According to OFR2, the barium lead chromium oxide BaPbCr$_{2}$O$_{8}$ in I$\bar{4}$, #82 has a volume of 14.6 A^3/atom.